Calculated properties

an O vacancy near the interface of amorphous HfO2 on single-layer WSe2 (z = 6.3 Å into a-HfO2 (z = 0 at interface 1), bonding neighbors: 3 Hf) was studied in HISS (remark: one site in one model; one charge is only metastable; a nearby site is lower; a lower state of another sort isn't counted; includes a wider rearrangement of the stack; not converged with the cell's size; a lower structure may be missing; the same calculation in HSE06 missed its lab check), where its trap energy above the valence band of 1L WSe2, +2/0 transition equals 2.32 eV.
Within r2SCAN+rVV10, an O vacancy with 2 H atoms added near the interface between amorphous Al2O3 and monolayer WSe2 (a-Al2O3 side of interface 1, d = 1.7 Å) (remark: one site in one model; one charge is only metastable; includes a wider rearrangement of the stack; the same calculation in HSE06 missed its lab check) is found to have a trap energy above the valence band of 1L WSe2, +1/0 transition of -0.10 eV.